r²SCAN predicts that Ga4B2Sb3P3 [P1] (remark: doubtful: it includes the strain energy of another functional's geometry) has an energy of mixing from Ga2BP3 and Ga2BSb3 in the Cc structure of 97.91 meV/atom.

PBE+D3 gives Ga4B2Sb5P [P1] (remark: doubtful: it includes the strain energy of another functional's geometry) an energy of mixing from Ga2BP3 and Ga2BSb3 in the Cc structure of 40.94 meV/atom.

PBE+D3 predicts that Ga2BSbP2 [P1] (remark: doubtful: it includes the strain energy of another functional's geometry) has an energy of mixing from Ga2BP3 and Ga2BSb3 in the Cc structure of 63.24 meV/atom.